Relaxed structures from a DFT study of a Si vacancy near the interface of Si3N4 on Si(111)

They can include metastable forms and reference structures, such as a clean host or a free molecule. Learned potentials proposed many of the starting structures, and made any amorphous part.

A periodic cell (H25N83Si171, charge +1, net moment 1 μB), relaxed in r2SCAN:
279
Lattice="11.5491 0 0 0 13.3358 0 -0.9832 0.6514 26.3475" pbc="T T T"
Si 7.425 6.532 0.437
Si 11.127 6.713 0.448
Si 1.605 3.42 0.493
Si 3.61 6.953 0.552
Si 1.783 10.211 0.645
Si 11.219 0.337 0.734
Si 5.269 3.625 0.705
Si 5.679 10.237 0.708
Si 3.487 0.226 0.793
Si 9.312 10.27 0.91
Si 9.336 3.411 0.999
Si 7.49 0.209 1.145
Si 1.629 5.725 1.147
Si 11.307 9.032 1.23
Si 7.47 8.884 1.373
Si 3.679 9.127 1.442
Si 5.439 5.791 1.51
Si 1.57 12.423 1.493
Si 5.462 12.438 1.545
Si 3.475 2.438 1.612
Si 7.251 2.5 1.599
Si 9.316 5.693 1.587
Si 11.318 2.439 1.718
Si 9.43 12.444 1.802
Si 1.651 5.741 3.622
Si 11.312 9.054 3.691
Si 7.453 9.024 3.773
Si 3.631 9.081 3.798
Si 7.381 2.444 3.936
Si 9.348 5.747 3.923
Si 5.525 5.8 3.869
Si 1.63 12.429 3.862
Si 5.475 12.446 3.884
Si 11.297 2.41 4.025
Si 3.546 2.474 3.983
Si 9.421 12.418 4.081
Si 1.675 7.941 4.502
Si 11.319 4.66 4.635
Si 3.556 4.759 4.614
Si 9.395 7.984 4.609
Si 3.567 11.296 4.602
Si 7.415 11.283 4.598
Si 1.664 1.294 4.75
Si 5.475 1.329 4.709
Si 9.323 1.329 4.745
Si 7.412 4.649 4.696
Si 5.532 7.998 4.652
Si 11.33 11.238 4.677
Si 1.698 7.85 6.884
Si 3.584 11.26 6.943
Si 7.433 4.638 7.036
Si -0.259 4.651 6.999
Si 5.491 7.901 6.995
Si 9.366 7.962 6.971
Si -0.224 11.247 7.012
Si 7.387 11.276 6.968
Si 1.688 1.282 7.089
Si 5.475 1.299 7.051
Si 9.33 1.273 7.089
Si 3.596 6.647 7.683
Si 1.707 10.098 7.709
Si 9.345 10.192 7.714
Si -0.246 6.85 7.76
Si 7.439 6.851 7.793
Si 5.479 10.152 7.792
Si 3.601 13.453 7.814
Si 1.561 3.485 7.931
Si 9.366 3.478 7.882
Si -0.259 13.501 7.851
Si 7.395 13.498 7.883
Si 5.665 3.449 7.959
Si 1.69 10.146 10.028
Si 9.346 10.165 10.033
Si 3.622 6.695 10.089
Si -0.236 6.806 10.106
Si 7.412 6.816 10.139
Si 3.626 13.44 10.141
Si 5.487 10.156 10.152
Si -0.26 13.529 10.216
Si 1.637 3.502 10.269
Si 5.576 3.49 10.297
Si 9.344 3.467 10.253
Si 7.39 13.466 10.27
Si -0.257 9.064 10.716
Si 3.608 2.333 10.843
Si 3.556 8.965 10.794
Si 7.442 9.05 10.84
Si 9.354 5.73 10.876
Si 9.366 12.347 10.89
Si 1.689 12.366 10.875
Si 1.677 5.744 11.017
Si -0.296 2.411 11.146
Si 5.547 5.714 11.115
Si 5.465 12.332 11.119
Si 7.465 2.317 11.198
Si -0.279 9.071 13.003
Si 3.6 2.335 13.136
Si 3.476 9.01 13.123
Si 9.351 5.796 13.194
Si 7.396 9.07 13.157
Si 9.377 12.335 13.211
Si 1.668 12.435 13.209
Si 1.775 5.799 13.403
Si -0.303 2.563 13.573
Si 5.589 5.724 13.561
Si 5.398 12.298 13.558
Si 7.469 2.292 13.665
Si 9.363 8.039 13.876
Si -0.204 11.243 13.889
Si 1.659 1.348 14.034
Si 5.433 8.079 14.001
Si 7.449 11.233 14.028
Si 3.637 4.467 14.088
Si 1.526 8.054 14.078
Si -0.254 5.032 14.208
Si 3.383 11.099 14.156
Si 9.534 1.056 14.303
Si 5.308 1.196 14.346
Si 7.631 4.65 14.345
H 7.635 11.027 15.497
N 9.678 8.221 15.591
N 5.387 8.692 15.619
N 0.149 11.219 15.625
N 1.948 1.435 15.74
N 3.518 3.867 15.689
H 7.072 2.155 15.793
N -0.547 5.87 15.817
N 1.036 8.426 15.796
N 3.001 10.439 15.795
N 9.849 13.578 15.854
N 8.085 4.815 16.038
H 9.354 9.106 15.971
N 4.769 1.222 16.072
H 6.14 8.346 16.212
Si 3.331 2.232 16.319
Si -0.426 7.615 16.317
Si 1.33 10.103 16.323
H 1.523 0.765 16.388
Si 9.714 5.009 16.639
Si 4.304 9.569 16.624
H -0.305 3.178 16.668
Si -0.583 12.393 16.661
N 7.142 2.256 16.805
N 10.265 3.383 16.834
Si 8.765 13.356 17.195
Si 7.091 3.946 17.264
Si 4.012 4.394 17.277
N 7.043 13.012 17.261
Si 5.94 1.151 17.378
N 5.618 4.627 17.498
H 3.223 7.63 17.507
H 8.187 7.855 17.535
H 3.515 12.44 17.57
H 1.977 5.425 17.671
N 5.217 10.576 17.667
N 9.67 11.903 17.661
N 0.647 13.059 17.729
N 3.657 8.507 17.788
N 3.246 2.87 17.894
N 2.919 5.528 18.032
N 10.84 8.158 18.045
N 0.997 10.404 18.021
Si 6.61 11.506 18.033
H 0.3 0.557 18.2
N 9.585 5.806 18.161
Si 9.635 2.717 18.273
N 9.383 1.043 18.425
Si 9.276 7.431 18.405
N 7.848 10.362 18.528
N 3.219 12.165 18.502
N 8.163 3.614 18.638
Si 1.555 11.943 18.711
H 10.114 5.38 18.915
N 5.129 1.435 19.016
Si 0.088 9.342 19.039
H 0.159 3.513 19.136
Si 9.243 11.215 19.136
Si 4.45 11.158 19.169
Si 4.435 8.378 19.298
N -0.601 2.905 19.413
N 6.128 8.119 19.365
H 7.336 1.077 19.542
Si 3.753 2.552 19.456
N 5.882 12.071 19.477
Si 3.068 5.576 19.743
Si 7.343 9.259 19.68
Si 8.697 0.671 19.939
H 1.641 1.69 19.928
N 8.477 7.779 19.996
N 10.345 10.161 20.004
N 3.707 7.121 20.145
Si 7.783 4.184 20.171
Si 5.582 13.586 20.171
N 4.054 4.158 20.271
N 6.596 5.419 20.283
N 4.125 9.817 20.259
N 8.595 12.332 20.307
N 1.183 9.005 20.354
N 1.508 11.976 20.444
N 2.434 1.971 20.499
N 1.515 6.112 20.527
Si 6.825 7.017 20.466
Si 2.2 7.69 20.826
H 9.082 7.881 20.819
N 9.278 4.526 20.932
Si 10.377 3.167 20.987
N 9.176 1.822 21.151
N 6.768 3.242 21.231
Si 5.498 4.415 21.219
N 7.2 9.944 21.216
N 4.37 12.971 21.272
Si 1.362 10.496 21.37
N 6.577 0.656 21.567
Si 2.769 12.519 21.628
Si 7.739 11.561 21.712
N 0.327 3.919 21.781
Si 10.21 10.115 21.782
Si 0.655 5.581 21.897
Si 7.613 1.968 21.968
Si 3.769 9.652 22.032
N 6.524 7.365 22.138
Si 2.07 1.961 22.213
N 2.742 10.939 22.338
N 2.73 8.26 22.372
Si 9.422 5.048 22.52
N 10.701 6.22 22.514
Si 6.602 8.984 22.547
N 0.147 10.449 22.515
N 9.12 11.183 22.601
Si 5.492 13.15 22.576
N 9.605 8.712 22.756
N 2.421 13.678 22.787
N 5.176 4.999 22.864
N 6.53 11.901 23.011
H 2.598 5.492 23.099
N 5.077 9.557 23.068
N 0.599 1.934 23.2
N 3.331 2.703 23.246
N 8.045 5.515 23.313
N 1.677 5.892 23.282
N 9.951 3.64 23.42
Si 6.447 6.123 23.379
Si 0.098 3.541 23.49
Si 10.48 7.49 23.642
N 7.814 1.922 23.666
Si 1.971 7.555 23.768
Si 8.903 9.937 23.791
Si 3.301 1.091 24.036
Si 4.385 3.866 23.999
N 4.967 13.926 24.017
N 0.423 8.222 24.134
N 7.287 9.544 24.086
Si 5.942 10.665 24.071
Si 0.196 9.963 24.172
Si 6.359 1.551 24.559
Si 9.119 2.69 24.588
Si 0.587 1.73 24.907
N 5.604 3.01 24.873
N 10.175 10.193 24.905
Si 8.345 5.717 24.992
H 3.91 7.981 24.951
H 2.04 11.206 24.958
N 6.722 6.466 25.145
N 9.67 6.893 25.119
N 0.634 3.508 25.17
H 6.289 3.689 25.202
N 2.964 7.676 25.162
H 4.943 12.277 25.206
H 3.311 5.55 25.319
N 1.138 10.857 25.259
H 10.138 11.136 25.275
N 2.17 1.03 25.403
N 10.348 1.489 25.358
N 3.852 4.696 25.392
N 5.051 11.274 25.373
N 8.529 4.056 25.6
H 7.665 13.346 25.599
H 8.135 11.321 25.824
N 7.075 0.79 25.863

A periodic cell (H25N83Si171, charge +2), relaxed in r2SCAN:
279
Lattice="11.5491 0 0 0 13.3358 0 -0.9832 0.6514 26.3475" pbc="T T T"
Si 7.431 6.534 0.432
Si 11.114 6.718 0.433
Si 1.594 3.415 0.484
Si 3.606 6.953 0.543
Si 1.782 10.204 0.637
Si 11.213 0.329 0.725
Si 5.278 3.617 0.693
Si 5.678 10.232 0.703
Si 3.482 0.2 0.782
Si 9.309 10.262 0.91
Si 9.334 3.409 0.996
Si 7.49 0.201 1.139
Si 1.615 5.728 1.11
Si 11.306 9.028 1.218
Si 7.466 8.878 1.374
Si 3.678 9.123 1.438
Si 5.436 5.785 1.498
Si 1.56 12.413 1.487
Si 5.464 12.43 1.543
Si 3.475 2.427 1.581
Si 7.253 2.491 1.595
Si 9.315 5.688 1.585
Si 11.313 2.429 1.711
Si 9.428 12.436 1.799
Si 1.596 5.744 3.577
Si 11.312 9.031 3.688
Si 7.447 9 3.777
Si 3.628 9.07 3.793
Si 7.387 2.426 3.928
Si 9.339 5.739 3.92
Si 5.554 5.793 3.866
Si 1.625 12.397 3.855
Si 5.481 12.417 3.882
Si 3.55 2.349 3.95
Si 11.287 2.392 4.015
Si 9.422 12.396 4.077
Si 3.551 4.647 4.256
Si 1.685 7.927 4.511
Si 11.301 4.638 4.63
Si 9.394 7.972 4.615
Si 3.567 11.282 4.606
Si 7.417 11.26 4.6
Si 1.636 1.256 4.744
Si 5.502 1.292 4.717
Si 9.322 1.307 4.746
Si 7.419 4.622 4.706
Si 5.516 7.987 4.67
Si 11.328 11.214 4.677
Si 1.703 7.848 6.899
Si 3.594 11.256 6.945
Si 7.433 4.636 7.044
Si 11.286 4.664 6.991
Si 5.499 7.901 7.016
Si 9.369 7.97 6.976
Si -0.213 11.25 7.01
Si 7.395 11.282 6.971
Si 1.712 1.281 7.082
Si 5.481 1.304 7.059
Si 9.336 1.276 7.09
Si 1.716 10.103 7.718
Si 9.354 10.204 7.721
Si 3.598 6.72 7.797
Si -0.246 6.858 7.77
Si 7.448 6.851 7.803
Si 5.49 10.159 7.802
Si 3.615 13.448 7.819
Si 1.557 3.488 7.918
Si 9.368 3.48 7.884
Si -0.25 13.514 7.855
Si 7.404 13.503 7.888
Si 5.642 3.464 7.956
Si 1.693 10.153 10.036
Si 9.351 10.173 10.039
Si -0.233 6.812 10.115
Si 7.418 6.821 10.149
Si 3.635 13.441 10.146
Si 3.628 6.726 10.163
Si 5.497 10.166 10.161
Si -0.249 13.537 10.218
Si 1.666 3.52 10.263
Si 5.577 3.503 10.298
Si 9.35 3.473 10.254
Si 7.396 13.474 10.274
Si -0.253 9.071 10.724
Si 3.62 2.335 10.847
Si 3.562 8.999 10.826
Si 7.45 9.056 10.848
Si 9.36 5.735 10.885
Si 1.696 12.373 10.882
Si 9.373 12.357 10.894
Si 1.676 5.757 11.038
Si -0.285 2.423 11.136
Si 5.56 5.721 11.14
Si 5.475 12.34 11.128
Si 7.469 2.327 11.198
Si -0.277 9.077 13.009
Si 3.602 2.342 13.14
Si 3.479 9.024 13.147
Si 9.354 5.801 13.201
Si 7.399 9.077 13.164
Si 9.381 12.343 13.214
Si 1.671 12.44 13.214
Si 1.776 5.806 13.419
Si -0.295 2.575 13.571
Si 5.594 5.731 13.579
Si 5.403 12.305 13.565
Si 7.47 2.301 13.666
Si 9.366 8.046 13.882
Si -0.201 11.25 13.894
Si 1.663 1.353 14.035
Si 5.438 8.086 14.014
Si 7.455 11.241 14.033
Si 3.641 4.473 14.095
Si 1.528 8.063 14.088
Si -0.252 5.041 14.218
Si 3.387 11.113 14.172
Si 9.537 1.064 14.303
Si 5.31 1.203 14.349
Si 7.635 4.657 14.353
H 7.646 11.035 15.5
N 9.68 8.227 15.594
N 5.393 8.701 15.629
N 0.152 11.226 15.627
N 1.948 1.436 15.74
N 3.516 3.869 15.691
H 7.067 2.159 15.791
N -0.546 5.875 15.822
N 1.036 8.433 15.801
N 3.002 10.448 15.804
N 9.848 13.584 15.852
N 8.086 4.82 16.042
H 9.35 9.108 15.978
N 4.77 1.227 16.071
H 6.144 8.355 16.224
Si 3.329 2.234 16.322
Si -0.425 7.621 16.325
Si 1.33 10.11 16.329
H 1.521 0.767 16.388
Si 9.715 5.012 16.644
Si 4.304 9.574 16.632
H -0.302 3.185 16.674
Si -0.582 12.399 16.664
N 7.143 2.257 16.803
N 10.264 3.384 16.827
Si 8.762 13.359 17.193
Si 7.09 3.948 17.265
Si 4.01 4.396 17.279
N 7.04 13.014 17.262
Si 5.94 1.153 17.38
N 5.617 4.629 17.496
H 3.222 7.632 17.508
H 8.188 7.852 17.535
H 3.516 12.445 17.577
H 1.975 5.427 17.672
N 5.216 10.58 17.673
N 9.668 11.906 17.658
N 0.647 13.065 17.732
N 3.654 8.509 17.791
N 3.244 2.872 17.895
N 2.918 5.53 18.032
N 10.84 8.161 18.048
N 0.995 10.41 18.024
Si 6.609 11.509 18.038
H 0.301 0.564 18.201
N 9.588 5.807 18.167
Si 9.634 2.718 18.268
N 9.382 1.045 18.423
Si 9.276 7.431 18.409
N 7.848 10.364 18.528
N 3.218 12.169 18.508
N 8.162 3.615 18.636
Si 1.554 11.949 18.715
H 10.123 5.383 18.917
N 5.129 1.437 19.017
Si 0.087 9.345 19.042
H 0.159 3.517 19.127
Si 9.242 11.217 19.134
Si 4.449 11.161 19.175
Si 4.434 8.38 19.301
N -0.601 2.907 19.405
N 6.126 8.122 19.365
H 7.336 1.079 19.546
Si 3.751 2.552 19.457
N 5.883 12.072 19.483
Si 3.066 5.578 19.743
Si 7.341 9.261 19.68
Si 8.698 0.672 19.938
H 1.636 1.698 19.926
N 8.475 7.781 19.997
N 10.344 10.164 20.004
N 3.705 7.122 20.147
Si 7.781 4.184 20.169
Si 5.582 13.589 20.173
N 4.051 4.158 20.27
N 6.594 5.419 20.282
N 4.124 9.818 20.263
N 8.596 12.334 20.307
N 1.182 9.008 20.356
N 1.505 11.979 20.448
N 2.432 1.97 20.499
N 1.513 6.114 20.526
Si 6.823 7.018 20.463
Si 2.198 7.691 20.825
H 9.079 7.882 20.821
N 9.276 4.525 20.93
Si 10.376 3.168 20.977
N 9.178 1.824 21.15
N 6.766 3.242 21.228
Si 5.496 4.414 21.215
N 7.199 9.946 21.217
N 4.368 12.976 21.274
Si 1.36 10.497 21.372
N 6.577 0.656 21.57
Si 2.768 12.519 21.628
Si 7.737 11.563 21.711
N 0.322 3.919 21.778
Si 10.208 10.119 21.78
Si 0.651 5.581 21.892
Si 7.613 1.969 21.965
Si 3.766 9.652 22.033
N 6.521 7.365 22.136
Si 2.067 1.959 22.21
N 2.74 10.94 22.341
N 2.726 8.26 22.373
Si 9.419 5.047 22.517
N 10.697 6.221 22.511
Si 6.6 8.984 22.547
N 0.145 10.449 22.516
N 9.117 11.186 22.603
Si 5.49 13.15 22.576
N 9.602 8.715 22.755
N 2.419 13.677 22.789
N 5.173 4.997 22.863
N 6.528 11.9 23.013
H 2.591 5.49 23.095
N 5.074 9.554 23.071
N 0.595 1.933 23.196
N 3.328 2.702 23.248
N 8.038 5.511 23.31
N 1.671 5.888 23.283
N 9.95 3.647 23.428
Si 6.442 6.123 23.372
Si 0.095 3.541 23.485
Si 10.475 7.491 23.635
N 7.81 1.926 23.665
Si 1.965 7.552 23.764
Si 8.901 9.939 23.79
Si 3.302 1.09 24.032
Si 4.385 3.865 23.994
N 4.966 13.925 24.02
N 0.417 8.219 24.138
N 7.285 9.543 24.088
Si 5.94 10.663 24.07
Si 0.192 9.96 24.17
Si 6.357 1.551 24.557
Si 9.116 2.69 24.585
Si 0.581 1.726 24.9
N 5.601 3.01 24.879
H 3.905 7.989 24.943
N 10.172 10.197 24.91
Si 8.339 5.713 24.985
H 2.041 11.199 24.952
N 6.716 6.463 25.145
N 9.659 6.894 25.113
N 0.633 3.502 25.168
H 6.293 3.691 25.193
N 2.962 7.674 25.159
H 4.937 12.274 25.204
H 3.307 5.548 25.317
N 1.141 10.85 25.256
H 10.137 11.148 25.26
N 2.166 1.026 25.401
N 10.344 1.486 25.355
N 3.85 4.695 25.39
N 5.049 11.272 25.374
N 8.524 4.056 25.6
H 7.659 13.339 25.591
H 8.124 11.311 25.826
N 7.076 0.787 25.86

A periodic cell (H25N83Si171, charge +2), relaxed in r2SCAN:
279
Lattice="11.5491 0 0 0 13.3358 0 -0.9832 0.6514 26.3475" pbc="T T T"
Si 7.418 6.505 0.438
Si 1.602 3.393 0.477
Si 11.121 6.688 0.455
Si 3.603 6.932 0.554
Si 1.78 10.186 0.648
Si 11.213 0.315 0.72
Si 5.266 3.603 0.683
Si 5.679 10.214 0.71
Si 3.478 0.189 0.76
Si 9.307 10.243 0.915
Si 9.332 3.389 0.992
Si 7.483 0.186 1.136
Si 1.625 5.696 1.149
Si 11.303 9.005 1.23
Si 7.465 8.858 1.379
Si 3.677 9.106 1.45
Si 5.431 5.766 1.506
Si 1.561 12.398 1.484
Si 5.455 12.418 1.54
Si 3.475 2.388 1.55
Si 7.248 2.48 1.579
Si 9.302 5.667 1.596
Si 11.316 2.417 1.707
Si 9.424 12.423 1.792
Si 1.62 5.707 3.625
Si 11.303 9.011 3.697
Si 7.432 8.989 3.78
Si 3.621 9.06 3.806
Si 3.532 2.389 3.888
Si 7.384 2.418 3.909
Si 9.314 5.715 3.936
Si 5.49 5.763 3.863
Si 1.614 12.394 3.852
Si 5.473 12.409 3.881
Si 11.288 2.381 4.013
Si 9.418 12.39 4.071
Si 1.676 7.907 4.521
Si 3.535 4.633 4.569
Si 11.287 4.63 4.64
Si 9.374 7.952 4.623
Si 3.558 11.284 4.607
Si 7.411 11.261 4.601
Si 1.655 1.257 4.733
Si 5.478 1.32 4.683
Si 9.318 1.303 4.739
Si 7.36 4.606 4.717
Si 5.509 7.964 4.667
Si 11.319 11.201 4.677
Si 3.43 4.689 6.904
Si 1.674 7.887 6.909
Si 3.589 11.291 6.945
Si 5.537 1.297 7.01
Si 11.239 4.624 6.998
Si 9.327 7.917 6.981
Si 5.504 7.969 7.016
Si -0.249 11.236 7.011
Si 7.381 11.299 6.97
Si 1.662 1.265 7.073
Si 9.345 1.258 7.084
Si 7.343 4.534 7.055
Si 1.696 10.133 7.717
Si 9.321 10.175 7.723
Si 1.636 3.503 7.844
Si -0.258 6.83 7.766
Si 3.623 6.809 7.82
Si 7.37 6.78 7.81
Si 5.487 10.2 7.81
Si -0.258 13.484 7.843
Si 3.623 13.521 7.802
Si 9.307 3.453 7.883
Si 7.41 13.528 7.896
Si 1.689 10.162 10.035
Si 9.346 10.174 10.04
Si -0.239 6.819 10.109
Si 3.643 13.426 10.131
Si 1.624 3.544 10.217
Si 3.613 6.779 10.184
Si 7.427 6.822 10.151
Si 5.495 10.18 10.17
Si -0.253 13.54 10.209
Si 9.35 3.479 10.253
Si 7.398 13.47 10.283
Si 5.564 3.482 10.689
Si -0.255 9.075 10.721
Si 3.564 2.332 10.769
Si 7.444 9.062 10.848
Si 9.36 5.734 10.89
Si 3.559 9.022 10.85
Si 1.691 12.377 10.87
Si 9.379 12.358 10.895
Si 1.672 5.764 11.028
Si -0.275 2.429 11.124
Si 5.481 12.346 11.139
Si 5.548 5.782 11.16
Si 7.518 2.301 11.254
Si -0.263 9.086 13.007
Si 3.668 2.385 13.099
Si 9.368 5.811 13.206
Si 3.486 9.046 13.163
Si 7.417 9.088 13.165
Si 1.688 12.442 13.201
Si 9.396 12.353 13.216
Si 1.781 5.817 13.41
Si -0.27 2.589 13.558
Si 5.612 5.751 13.609
Si 5.414 12.311 13.573
Si 7.522 2.3 13.707
Si 9.381 8.056 13.886
Si -0.188 11.257 13.895
Si 1.69 1.359 13.99
Si 5.453 8.117 14.018
Si 7.47 11.251 14.034
Si 3.649 4.498 14.09
Si 1.538 8.071 14.09
Si -0.24 5.047 14.223
Si 3.399 11.124 14.186
Si 9.58 1.065 14.321
Si 5.345 1.207 14.346
Si 7.657 4.665 14.366
H 7.66 11.039 15.5
N 9.692 8.23 15.597
N 5.408 8.72 15.634
N 0.164 11.225 15.625
N 1.986 1.427 15.693
N 3.522 3.869 15.676
H 7.063 2.166 15.795
N -0.533 5.875 15.829
N 1.047 8.434 15.803
N 3.01 10.459 15.818
N 9.875 13.58 15.864
H 9.361 9.109 15.987
N 4.792 1.231 16.061
N 8.103 4.827 16.053
H 6.171 8.393 16.225
H 1.608 0.702 16.313
Si 3.351 2.235 16.306
Si -0.414 7.623 16.33
Si 1.339 10.111 16.333
Si 4.312 9.581 16.642
H -0.29 3.18 16.686
Si 9.733 5.01 16.656
Si -0.561 12.396 16.672
N 7.156 2.261 16.805
N 10.275 3.379 16.831
Si 8.781 13.352 17.2
Si 7.1 3.952 17.268
Si 4.014 4.397 17.271
N 7.057 13.011 17.259
Si 5.957 1.151 17.381
N 5.622 4.633 17.478
H 3.227 7.635 17.509
H 8.203 7.837 17.538
H 3.533 12.431 17.584
H 1.977 5.428 17.668
N 5.229 10.579 17.681
N 9.69 11.903 17.668
N 0.683 13.062 17.717
N 3.663 8.51 17.794
N 3.256 2.867 17.879
N 2.921 5.526 18.028
N 0.999 10.409 18.026
Si 6.625 11.506 18.04
N 10.85 8.159 18.051
H 0.372 0.587 18.161
N 9.61 5.801 18.179
Si 9.64 2.715 18.275
N 9.387 1.042 18.428
Si 9.29 7.424 18.418
N 7.862 10.36 18.529
N 3.234 12.163 18.517
N 8.168 3.614 18.639
Si 1.57 11.942 18.716
H 10.13 5.371 18.937
N 5.135 1.433 19.009
Si 0.096 9.342 19.047
H 0.165 3.511 19.141
Si 9.255 11.212 19.142
Si 4.467 11.16 19.188
Si 4.443 8.377 19.304
Si 3.756 2.549 19.447
N -0.598 2.904 19.413
N 6.136 8.117 19.364
H 7.34 1.066 19.544
N 5.902 12.072 19.484
Si 3.07 5.574 19.741
Si 7.351 9.256 19.681
Si 8.703 0.666 19.944
H 1.653 1.657 19.916
N 8.484 7.776 20.002
N 10.353 10.155 20.011
N 3.712 7.117 20.145
Si 7.788 4.183 20.173
Si 5.59 13.587 20.171
N 4.058 4.154 20.26
N 6.599 5.416 20.278
N 4.137 9.813 20.268
N 8.606 12.329 20.313
N 1.193 9.002 20.357
N 1.509 11.969 20.447
N 2.436 1.973 20.484
N 1.52 6.108 20.529
Si 6.829 7.014 20.466
Si 2.206 7.685 20.829
H 9.085 7.877 20.827
N 9.283 4.524 20.931
Si 10.379 3.162 20.987
N 9.177 1.82 21.152
N 6.771 3.239 21.227
Si 5.5 4.41 21.212
N 7.207 9.939 21.219
N 4.376 12.957 21.264
Si 1.366 10.49 21.376
N 6.574 0.656 21.57
Si 2.773 12.51 21.621
Si 7.747 11.554 21.716
N 0.332 3.913 21.779
Si 10.215 10.107 21.789
Si 0.66 5.575 21.899
Si 7.613 1.965 21.967
Si 3.773 9.647 22.038
N 6.525 7.359 22.138
Si 2.065 1.957 22.198
N 2.746 10.935 22.342
N 2.734 8.254 22.377
Si 9.424 5.042 22.519
N 10.705 6.211 22.52
Si 6.606 8.978 22.55
N 0.152 10.438 22.522
N 9.125 11.175 22.608
Si 5.492 13.139 22.571
N 9.608 8.703 22.763
N 2.419 13.675 22.765
N 5.176 4.99 22.858
N 6.536 11.896 23.014
H 2.603 5.49 23.095
N 5.081 9.551 23.073
N 0.589 1.918 23.182
N 3.324 2.695 23.239
N 8.044 5.507 23.311
N 1.682 5.885 23.284
N 9.949 3.63 23.415
Si 6.445 6.115 23.375
Si 0.096 3.526 23.482
Si 10.482 7.48 23.648
N 7.808 1.916 23.666
Si 1.972 7.547 23.77
Si 8.907 9.929 23.797
Si 3.295 1.077 24.019
Si 4.382 3.857 23.987
N 4.96 13.914 24.011
N 0.423 8.21 24.143
N 7.29 9.536 24.09
Si 5.947 10.659 24.074
Si 0.198 9.95 24.178
Si 6.351 1.538 24.553
Si 9.117 2.678 24.581
Si 0.58 1.705 24.887
N 5.597 2.999 24.87
N 10.178 10.185 24.915
Si 8.342 5.704 24.988
H 3.908 7.975 24.961
H 2.042 11.193 24.967
N 6.719 6.451 25.146
N 9.667 6.878 25.126
N 0.633 3.484 25.158
H 6.288 3.679 25.186
N 2.962 7.667 25.169
H 4.932 12.262 25.211
N 10.343 1.471 25.349
H 3.316 5.55 25.307
N 1.143 10.836 25.267
H 10.143 11.133 25.273
N 2.156 0.99 25.376
N 3.852 4.693 25.378
N 5.054 11.262 25.38
N 8.53 4.044 25.596
H 7.65 13.321 25.585
H 8.125 11.288 25.83
N 7.065 0.767 25.855
